[HLE17] CrCdKBr₆ (P312), under biaxial strain of +1% in the (0001) plane: magnetization M = 0.3 μB/atom
[r2SCAN] Pt (R3̄m), under biaxial strain of +2% in the (0001) plane (remark: doubtful): ΔE vs. the undeformed cell = 13.19 meV atom⁻¹